Simulation summary

unsupported 8-cation-layer (011) slab cleaved from ferroelectric o-Hf<sub>0.5</sub>Zr<sub>0.5</sub>O<sub>2</sub> (Pca21), polar axis c, Hf and Zr in alternate planes, with 4 H2O taken up on each face per 37 Å² cell
functional: one-shot HSE06 on r2SCAN+rVV10 orbitals and geometries
remark: this method missed its lab check; some molecules are loosely bound and turn easily; sensitive to the arrangement of H; the k-mesh can miss a band edge
IP (bulk VBM, P⁺ surface): 5.67 eV
bulk-based ionization potential (IP) of the negative polar face: 7.55 eV

free-standing (110) slab of nonpolar orthorhombic (Pbcn) HfO<sub>2</sub> with 2 cation layers, indexed on a 4.9 × 5.7 × 5.2 Å cell, bare
functional: r2SCAN+rVV10
remark: the same calculation in HSE06 missed its lab check; the k-mesh can miss a band edge
average bulk-referenced IP of the two surfaces: 7.13 eV

a free-standing (110) film of 6 cation layers cut from polar orthorhombic (Pca21) ZrO2, polar axis c, bare
functional: one-shot HSE06 on r2SCAN+rVV10 orbitals and geometries
remark: not checked against measurements; the k-mesh can miss a band edge
mean IE of the two faces: 6.61 eV
average electron affinity (EA) of the top and bottom surfaces: 1.41 eV
calculated band gap (counting any surface states): 5.2 eV

substrate-free brookite-type TiO<sub>2</sub> film ((111) orientation, 3 cation layers), indexed on a 9.2 × 5.4 × 5.1 Å cell, bare
functional: one-shot HSE06 on r2SCAN+rVV10 orbitals and geometries
remark: not checked against measurements; the k-mesh can miss a band edge
mean IE of the two faces: 8.30 eV